Crystal & Space group & Case & Theory & Result \\
\hline
Zr2Si & I4/mcm, tetragonal & Si_i center & r2SCAN meta-GGA & binding energy of an extra silicon atom to the host lattice -2.63 eV; volume change on inserting one Si atom 22.2 Å3; total magnetic moment of the cell with one extra Si atom relative to the pristine cell 0.00 Bohr magnetons \\
HoGa & Pm-3m, cubic & (110) slab & r2SCAN meta-GGA & surface energy σ 1.04 J m-2 \\
Cs2TeO4 & Pnma, orthorhombic & (011) slab & r2SCAN+rVV10 & surface energy σ 0.35 J m-2 \\
luzonite-type In3GaAs4 & P-43m, cubic & Co_i center & the study of a defect (r2SCAN+rVV10, against HSE06's band edges) & ΔE_f of the defect at midgap under optimal growth conditions for its formation 1.60 eV; formation energy of the interstitial with the Fermi level at midgap, referenced to the pure element 1.60 eV \\
Hf2MnAl3 & R-3m, rhombohedral & - & r2SCAN meta-GGA & calculated density 8.06 g cm⁻³; E_compound − E_competing phases 8 meV/atom; cohesive energy 4.94 eV atom⁻¹; density of states at the Fermi level 0.67 per eV per atom \\
Ag2MgSiSe4 & I-4, tetragonal & neutral Vac_Ag center & r2SCAN+rVV10 & ΔM_tot per vacancy 0.00 Bohr magnetons \\
CoS2 & Pa-3, cubic & (100) slab & r2SCAN meta-GGA & surface energy σ 0.52 J m-2 \\
Ga7Te10 & R32, rhombohedral & - & r2SCAN meta-GGA & minimum site-exchange energy of two unlike atoms 2.53 eV \\
Y2TeS2 & Immm, orthorhombic & - & r2SCAN+rVV10 & shallow-donor binding energy in the hydrogenic effective-mass approximation 50.6 meV; hydrogenic donor radius 10.7 Å; static dielectric constant for point-charge screening 13.1 \\
Ho6P5 & C2/m, monoclinic & - & r2SCAN+rVV10 & G-modulus 59 GPa; Young's modulus E 143 GPa \\
CuGa3As2Te2 & P-4m2, tetragonal & (001) slab & the study of adsorption in HSE06+D4 (starting from r2SCAN's structures) & CO adsorption energy (HSE06+D4) -0.70 eV \\
Sc3CrO6 & R-3, rhombohedral & neutral Vac_O center & r2SCAN meta-GGA & ΔM_tot per vacancy 0.00 Bohr magnetons \\